hexagonal La<sub>2</sub>O<sub>3</sub>, Sc dopant on a La site, charge -1, spin 1/2, about Cs symmetry, nucleus: La with 7 O at 2.32 to 2.75 Å, 3.98 Å from the atom with the most spin, mean of 2 alike | PBEsol on HSE06 geometries (remark: hardly checked against measurements for such a metal; the cell is far too small for this state; the orbital term is left out, and may be large; the isotropic part lacks core polarization) | ¹³⁹La isotropic hyperfine coupling constant: 17.0 MHz | anisotropic ¹³⁹La hyperfine coupling constant b (A∥ = a + 2b): -0.33 MHz